single Cl atom on a freestanding 1H-WSe2 monolayer with one Se vacancy in the top surface / rev-vdW-DF2 on r2SCAN+rVV10 geometries (remark: r2SCAN+rVV10 missed the one such barrier measured; bonds of the sheet break open; partly strain, at r2SCAN+rVV10's lattice constant) / energy relative to the free atom (at the transition state for passing through): 3.64 eV / energy relative to ½ Cl2 (at the transition state for passing through): 5.06 eV / energy relative to an adatom on the pristine sheet (at the transition state for passing through): 4.80 eV
single Pb atom on freestanding 1T-HfSe2 monolayer with two Se vacancies at nearest sites on opposite faces / HSE06+rVV10 on r2SCAN+rVV10 geometries (remark: the same calculation in r2SCAN+rVV10 missed its lab check; may not be converged; the empty opening is metastable) / energy relative to the free atom (at the transition state for passing through): -2.79 eV / energy relative to an adatom on the pristine sheet (at the transition state for passing through): -0.89 eV
one P atom on freestanding h-BN monolayer with a V_B defect having its 3 rim sites occupied by substitutional O / RPBE-D3(0) on r2SCAN+rVV10 geometries (remark: r2SCAN+rVV10 missed the one such barrier measured; bonds of the sheet break open; partly strain, at r2SCAN+rVV10's lattice constant) / energy relative to the free atom (at the transition state for passing through): 1.95 eV / energy relative to an adatom on the pristine sheet (at the transition state for passing through): 2.09 eV
one Si atom on free-standing graphene with a 21.8° tilt boundary of pentagons and heptagons / r2SCAN+rVV10 (remark: r2SCAN+rVV10 missed the one such barrier measured; bonds of the sheet break open) / energy relative to the free atom (at the transition state for passing through): 2.43 eV / energy relative to an adatom on the pristine sheet (at the transition state for passing through): 3.00 eV